Compound & Symmetry & Case & Theory & Remark & Result \\
\hline
FeMoPBi & P3m1 & - & DFT (LDA) & - & density of states at the Fermi level 0.640 states/eV per atom; average vF 2.381 10⁵ m/s; maximum local spin moment 0.000 Bohr magnetons \\
PbGe & P63/mmc & under 4.5 GPa pressure & DFT-PBEsol & - & density of states at the Fermi level 0.536 states/eV per atom \\
1T-CrTe2 & P-3m1 & on the lattice of RhTe2 & DFT (LDA) & - & density of states at the Fermi level 0.657 states/eV per atom; average vF 4.828 10⁵ m/s; electron spin polarization in an energy window around EF 41.37 %; maximum local spin moment 2.568 Bohr magnetons \\
CoB & Cmcm & [100] axis strained uniaxially by +1.2% & DFT (LDA) & - & density of states at the Fermi level 0.324 states/eV per atom; average vF 3.385 10⁵ m/s; energy relative to the unstrained structure 0.844 meV per atom; applied uniaxial stress (σ > 0 for tension) 3.308 GPa \\
Pt2Cu2InAl & P-6m2 & - & DFT-PBE & - & density of states at the Fermi level 0.295 states/eV per atom \\
Sn2PtTe3S2Se & P3m1 & - & DFT (LDA) & - & density of states at the Fermi level 0.358 states/eV per atom \\
PtNi3Ge4 & Pm & ε_biax = +4.5% in the (001) plane & vdW-DF-cx & - & density of states at the Fermi level 0.309 states/eV per atom \\
InGaNAs & P3m1 & [1-100] axis strained uniaxially by +2.4% & AM05 & - & density of states at the Fermi level 0.303 states/eV per atom; energy relative to the unstrained structure 0.905 meV per atom; applied uniaxial stress (σ > 0 for tension) 0.627 GPa \\
LuSe & P63/mmc & - & DFT-PBE & - & density of states at the Fermi level 0.719 states/eV per atom; average vF 4.324 10⁵ m/s \\
La2TiInO6 & P4/mmm & - & DFT-PBEsol & - & density of states at the Fermi level 0.509 states/eV per atom \\
CoNiSi4 & R-3m & [11-20] axis strained uniaxially by +1.5% & DFT-PBE & - & density of states at the Fermi level 0.201 states/eV per atom; energy relative to the unstrained structure 1.927 meV per atom; applied uniaxial stress (σ > 0 for tension) 3.111 GPa \\
RuNiGa2 & P4/mmm & - & DFT-r2SCAN & - & density of states at the Fermi level 0.308 states/eV per atom; average vF 5.959 10⁵ m/s \\
Bi2Ga2AlN5 & I-4m2 & - & DFT-r2SCAN & doubtful & density of states at the Fermi level 0.075 states/eV per atom \\
TiV & Cmmm & - & DFT (LDA) & - & density of states at the Fermi level 2.006 states/eV per atom; average vF 3.099 10⁵ m/s \\
ZnSiPBi & R3m & under 0.5 GPa pressure & AM05 & doubtful: the k-mesh, or the interpolation on it, may be too coarse & density of states at the Fermi level 0.646 states/eV per atom; average vF 5.778 10⁵ m/s \\
Pd2AuAg & C2/m & under 5 GPa pressure & DFT-PBEsol & - & density of states at the Fermi level 0.562 states/eV per atom; average vF 5.430 10⁵ m/s \\
WSiC2 & P-4m2 & - & RPBE & - & density of states at the Fermi level 0.706 states/eV per atom; average vF 4.010 10⁵ m/s \\
Fe2Cu2InAl & P-6m2 & at 2.5 GPa & PW91 & - & density of states at the Fermi level 0.999 states/eV per atom; electron spin polarization in an energy window around EF -64.77 %; maximum local spin moment 2.272 Bohr magnetons \\
HfTiN2 & P4/mmm & - & DFT-r2SCAN & - & density of states at the Fermi level 0.399 states/eV per atom; average vF 7.612 10⁵ m/s; G_VRH 180.6 GPa; VRH Young's modulus 446.5 GPa; C11 517.5 GPa; C12 199.9 GPa \\
Sc3AlN & Pm-3m & on the lattice of Sc3InN & DFT-PBE & - & density of states at the Fermi level 0.523 states/eV per atom \\
3R-TaS2 & - & - & DFT-r2SCAN & - & density of states at the Fermi level 0.762 states/eV per atom; average vF 2.810 10⁵ m/s \\
ReWS2Se2 & P-6m2 & - & rev-vdW-DF2 & - & density of states at the Fermi level 0.430 states/eV per atom \\
CoNi2Si6 & Immm & ε_biax = +1.5% in the (001) plane & DFT-PBE & - & density of states at the Fermi level 0.153 states/eV per atom \\
VWC2 & P-6m2 & - & DFT-PBE & - & density of states at the Fermi level 0.531 states/eV per atom; average vF 4.725 10⁵ m/s \\